DFT results

wurtzite AlN with Mg on 12.5% of the cation sites and Sn on 12.5% of the cation sites (stress-free, one quasi-random Al36Mg6Sn6N48 cell) was studied in r2SCAN+rVV10, where its volume per cation site equals 22.33 Å^3, its lattice constant ratio (c/a) equals 1.597 and its u_avg (wurtzite internal parameter) equals 0.3827.

The reaction C4H7O* + H2 → butanal + H* at a full inhibitor layer of butanal (bound by butanal → C4H7O* + ½ H2; 5.9 per nm²) on bare Mo(110) (1.54 nm² cell, gas at 10 Pa) was studied in transition-state theory on optB88-vdW//r2SCAN+rVV10 (remark: r2SCAN+rVV10 missed its lab check on layers' densities and losses; the reference surface relaxed to a lower form), where its Arrhenius activation energy for desorption of the gaseous product at 250 °C equals 1.68 eV and its log10 k in s⁻¹ for the product desorption step at 250 °C equals 3.1.

An O atom (bonded to 2 In and 1 Ga; 3.06 Å from the defect) at interstitial H (charge -1; as a hydroxyl; nearest metals Ga at 2.5 Å, In at 2.5 Å, Ga at 2.5 Å, Ga at 2.8 Å and In at 2.9 Å) in amorphous In-Ga oxide (In:Ga = 1:5) was studied in HSE06 on r2SCAN geometries (remark: such values missed their lab check; a learned potential made the glass; metals trap two of the electrons, and in HSE06 such forms are almost never as stable as charge +1), where its nuclear quadrupole coupling constant C_Q of ¹⁷O equals 6.09 MHz.

Within rev-vdW-DF2, CH₃CHO adsorbed on Ni-terminated δ-Ni₂Si(100) (axes b < a < c) is found to have a minimum adsorbate–surface O–Ni distance of 1.93 Å, a length of the longest C-H bond within the adsorbed species of 1.11 Å, a length of the C–C bond in the adsorbed state of 1.48 Å and a C–O bond distance in the adsorbate of 1.24 Å.

Within r2SCAN+rVV10, the reaction Ru(dmbd)(CO)3 → Ru(dmbd)(CO)2* + CO* (Ru(dmbd)(CO)3 = tricarbonyl(2,3-dimethylbutadiene)ruthenium) on Ru(0001), with a quarter layer of O in hcp hollows (2×2) (1.01 nm² cell) is found to have a dTS(Ru–C) of the bond cleaved in the reaction of 2.11 Å, a lower bound on ν_imag of the transition state of 149 cm-1 and a ZPE correction to the transition-state energy, relative to the separated reactants of -0.02 eV.

Within r2SCAN+rVV10, a Se atom (bonded to 2 Si) of gaseous bis(trimethylsilyl)selenium (Se(SiMe3)2) (in the isolated-molecule limit) is found to have a Se–Si bond length of 2.29 Å.

Within r²SCAN, Ni_Al-V_Al pair in Al₃Ni (Pnma) (remark: not checked against measurements; its lowest form is Ni vacancy plus 2 × Ni on Al's site) is found to have an association energy (positive if bound) for Ni vacancy and 2 × Ni on Al's site of 0.89 eV.

Within r2SCAN + harmonic transition-state theory, an O-vacancy defect near the Hf₀.₅Zr₀.₅O₂(100) (orthorhombic)/Al₂O₃ (amorphous) interface (0.7 Å into the amorphous Al2O3 from interface 1, total charge +1, reaction: H in the O vacancy → the vacancy + H on a nearby anion) (remark: one path at one site in one model; only H's modes are counted; no tunnelling; not checked against measurements) is found to have a ratio of forward rate constants for H and D, kf(H)/kf(D), at 125 °C of 1.7, a ratio of forward rate constants for H and D, kf(H)/kf(D), at 400 °C of 1.5, a deuterium kinetic isotope effect (kH/kD) for the backward reaction at 125 °C of 3.0 and a deuterium kinetic isotope effect (kH/kD) for the backward reaction at 400 °C of 2.0.

Within ωB97M-V/SMD//B3LYP-D4, the aqueous cleavage of the Si-Cl bond of SiCl3-Cl by water (helped by HF) (3 further explicit waters, etchant at 1 mol/L, associative path) (remark: this method missed its lab check) is found to have a gas-phase electronic energy component of the Gibbs free energy of activation at 25 °C of 42.3 kJ mol⁻¹, a continuum solvation contribution to the Gibbs energy of activation at 25 °C of 20.7 kJ mol⁻¹, a ZPE correction to the activation free energy at 25 °C of -7.6 kJ mol⁻¹, a thermal enthalpy contribution to ΔG‡ at 25 °C of -1.4 kJ mol⁻¹ and a -TΔS term in the Gibbs free energy barrier at 25 °C of 3.5 kJ mol⁻¹.

The reaction GeCl4 → GeCl3* + Cl* (opening one of the surface's Si-O bonds) on dried amorphous SiO₂ with 1.4 × 10¹⁴ free OH/cm² and strained, exposed surface Si (supercell area of 1.45 nm²) was studied in ωB97M-V//r2SCAN+rVV10 (remark: not checked against measurements; one patch of a glass that a learned potential made; the slab has a lower form), where its ΔE_rxn (separated reactants → adsorbed products) equals -1.06 eV.

A Ga atom (bonded to 4 O at 1.81 to 1.88 Å) in amorphous indium gallium zinc oxide with an atomic ratio of In:Ga:Zn = 2:1:2 (non-defective cell, melt-quench realization 2) was studied in LAK on r2SCAN geometries (remark: such values missed their lab check; a learned potential made the glass), where its nuclear quadrupole coupling constant C_Q of ⁷¹Ga equals -11.5 MHz.

Within ωB97M-V/C-PCM//B3LYP-D4, the wet chemical oxidation of the Si-Si bond of Si(OH)₃-SiH₃ (Si cluster model) with aqueous H₂O₂ (1 further explicit water, etchant at 1 mol/L, multistep oxidation) (remark: this method missed its lab check) is found to have a relative Gibbs energy of the pre-reactive complex (25 °C, separated reactants as zero) of 22.0 kJ mol⁻¹, a Gibbs free energy of the first transition state (Si-O bond formation and 2 H transfers) relative to the separated reactants at 25 °C of 111.7 kJ mol⁻¹, a Gibbs free energy of the intermediate (adduct) relative to the separated reactants at 25 °C of 56.7 kJ mol⁻¹, a G(TS2) − G(separated reactants) for Si–O bond making, Si–Si and O–O bond breaking and H transfer at 25 °C of 95.1 kJ mol⁻¹ and a relative free energy of the product complex (PC) at 25 °C, with the sum of the isolated reactants set to zero of -533.9 kJ mol⁻¹.